formula & symmetry & method & mixing enthalpy with respect to Fm-3m AgBr and Fm-3m NaBr [meV atom⁻¹] \\
\hline
Na$_{3}$AgBr$_{4}$ & Pm-3m, No. 221 & r2SCAN+D3(BJ) & 3.603 \\